Calculated properties

H2O adsorbed on a full inhibitor layer of benzotriazole (bound by benzotriazole + OH* → C6H4N3* + H2O; 4.2 per nm²) on amorphous HfO₂ with 6.7 OH/nm² (supercell area of 1.19 nm²) was studied in rev-vdW-DF2//r2SCAN+rVV10 (remark: r2SCAN+rVV10 missed its lab check on layers' densities and losses; one patch of a glass that a learned potential made), where its adsorption energy for molecular (undissociated) adsorption, negative if favorable equals -0.91 eV.